| Formula | Symmetry | Functional | Crystallographic density Dx [g cm⁻³] | Signed distance to the hull of all other phases (positive above) [meV atom⁻¹] | Cohesive energy Ec [eV per atom] | Total DOS at the Fermi energy [per eV per atom] |
|---|---|---|---|---|---|---|
| RbFe12Co14Ga4 | P4/mmm | r²SCAN | 7.33 | 61 | 4.50 | 0.33 |
| Ni4Si4Ta3 | Immm | r²SCAN | 10.34 | 73 | 6.16 | 0.73 |